- TiNbMoAl intermetallic (P4mm): MACE-MPA-0 (machine-learned potential) bulk elastic modulus 153 GPa